Computed values

## HfO2 (space group Pca2_1, No. 29), N-Sr pair (N_O–Sr_Hf), charge 0, spin 1/2, on the O site with 3 Hf at a mean 2.10 Å, about C1 symmetry, nucleus: Hf with 6 O at 1.99 to 2.25 Å and 1 N at 2.16 Å, 2.16 Å from the atom with the most spin
hybrid DFT (HSE06) results
remark: the electron may be partly the host's own; the isotropic part lacks core polarization
¹⁷⁷Hf Fermi contact hyperfine interaction: -14.9 MHz
dipolar ¹⁷⁷Hf hyperfine coupling constant T (A∥ = a_iso + 2T): -0.47 MHz